Calculated properties

crystal	symmetry	system	theory	remark	result
Pt8In2P	Cmmm	Sn substituting for In, 1 in 6	DFT-HSE06	-	density of states within about 0.4 eV of the Fermi level 0.307 states/eV per atom
trigonal Al2Nb7HfC6	P3m1	B replacing C (BC) (site 6 of 6), with 4.17% boron	DFT-HSE06	-	density of states within about 0.4 eV of the Fermi level 0.185 states/eV per atom
tetragonal Al5CoHf	P4/mmm	neutral Al-on-Hf antisite defect (AlHf), 28-atom supercell	mBEEF	-	density of states within about 0.4 eV of the Fermi level 0.349 states/eV per atom
tetragonal AuTaHf2	P4/mmm	Mo replacing Ta (MoTa), 1/8 substitution	r2SCAN+rVV10	-	density of states within about 0.4 eV of the Fermi level 0.882 states/eV per atom
tetragonal Ni3IrY2As4	P-4m2	Pb replacing As (PbAs) (site 1 of 3), 1/16 substitution	DFT (LDA)	-	density of states within about 0.4 eV of the Fermi level 0.522 states/eV per atom
Heusler InPd2Er	-	neutral In-on-Pd antisite defect (InPd), 32-atom supercell	DFT-PBEsol	doubtful: the run may have ended in a false, metastable or unconverged electronic or spin state	density of states within about 0.4 eV of the Fermi level 1.718 states/eV per atom; spin polarisation near the Fermi level -72.75 %
orthorhombic Ru2TiHf3	Amm2	-	MS0	-	density of states within about 0.4 eV of the Fermi level 0.939 states/eV per atom
L12 Pt3Ti	-	Lu replacing Ti (LuTi), 1/8 substitution	r2SCAN+SOC	doubtful	density of states within about 0.4 eV of the Fermi level 0.444 states/eV per atom
orthorhombic Co2Sc7Se2	Imm2	vanadium replacing Sc (next to 3 Se), 1/21 substitution	DFT-r2SCAN	-	density of states within about 0.4 eV of the Fermi level 0.694 states/eV per atom; spin polarisation near the Fermi level -8.29 %; net spin moment of the cell 0.612 μB; largest spin moment on one atom 2.511 μB
triclinic Nb2Y2C3	P-1	neutral N interstitial (N_i), 35-atom supercell	DFT-HSE06	-	density of states within about 0.4 eV of the Fermi level 0.307 states/eV per atom
tetragonal Ir2HfSc	P4/mmm	-	HSEsol	doubtful	density of states within about 0.4 eV of the Fermi level 0.318 states/eV per atom
tetragonal CuAgSc4	P4/mmm	Pt replacing Cu (PtCu), 1/4 substitution	DFT-PBEsol	-	density of states within about 0.4 eV of the Fermi level 1.273 states/eV per atom; spin polarisation near the Fermi level 7.20 %; net spin moment of the cell 5.967 μB; largest spin moment on one atom 0.308 μB
monoclinic TiZrTe4	P2/m	Co replacing Ti (CoTi), 1/4 substitution	DFT-r2SCAN	-	density of states within about 0.4 eV of the Fermi level 0.334 states/eV per atom
cubic AlTa6Ge	Pm-3	In replacing Ge (InGe), 1/4 substitution	r2SCAN+SOC	-	density of states within about 0.4 eV of the Fermi level 0.997 states/eV per atom
Zr6GaBi	Pm-3	Ge substituting for Ga, 1 in 4	DFT-PBEsol	-	density of states within about 0.4 eV of the Fermi level 1.228 states/eV per atom
orthorhombic Cd2Mg2S3Te	Cmmm	-	DFT-PBEsol	-	density of states within about 0.4 eV of the Fermi level 0.107 states/eV per atom
tetragonal IrTaSr	P4/nmm	-	DFT-r2SCAN	-	density of states within about 0.4 eV of the Fermi level 0.722 states/eV per atom
hexagonal Ni2La2SbP	P-6m2	Cu replacing Ni (CuNi) (next to 3 Sb), 1/8 substitution	DFT-r2SCAN	-	density of states within about 0.4 eV of the Fermi level 0.559 states/eV per atom
rhombohedral AlCr3Hf2	R-3m	neutral vacant Al site (VAl), 24-atom supercell	DFT-r2SCAN	-	density of states within about 0.4 eV of the Fermi level 1.153 states/eV per atom
NbV2Sn2S10	P-3m1	Hf substituting for Sn, 1 in 6	HSE06+D3(BJ)	-	density of states within about 0.4 eV of the Fermi level 0.178 states/eV per atom; spin polarisation near the Fermi level 56.93 %; net spin moment of the cell 7.323 μB; largest spin moment on one atom 1.160 μB
orthorhombic Ge2Si5C	Amm2	O replacing C (OC), 1/4 substitution	DFT-HSE06	-	density of states within about 0.4 eV of the Fermi level 0.121 states/eV per atom
CaLaPd4Ge2	P-6m2	-	r2SCAN+SOC	-	density of states within about 0.4 eV of the Fermi level 0.533 states/eV per atom
cubic Zn4ZrY	F-43m	neutral vacant Zn site (VZn), 24-atom supercell	MGGAC	-	density of states within about 0.4 eV of the Fermi level 0.882 states/eV per atom
cubic Al2Ti6N	Fm-3m	-	DFT-HSE06	doubtful: the cell's symmetry or starting geometry may have kept it from a lower structure	density of states within about 0.4 eV of the Fermi level 0.832 states/eV per atom